According to r2SCAN+rVV10, a restructured amorphous SiO2 surface bearing OH groups following uptake of 2.8 HF per nm² (cell area 1.45 nm²) (remark: a rebuilt layer, which a real surface needn't reach; from a provisional projection; one patch of a glass that a learned potential made) has an average F–Si ICOHP of added F bonded to 1 Si of -9.05 eV and an average F–Si ICOBI of added F atoms coordinated to 1 Si of 0.67. According to r2SCAN+rVV10, initially bare Si0.5Ge0.5(100), with buckled dimers (p(2×2)), after adsorbing 13.1 F per nm² (cell area 1.23 nm²) (remark: a rebuilt layer, which a real surface needn't reach; from a provisional projection; one random arrangement of the alloy) has an average F–Si ICOHP of added F bonded to 1 Si of -8.67 eV and an average F–Si ICOBI of added F atoms coordinated to 1 Si of 0.68.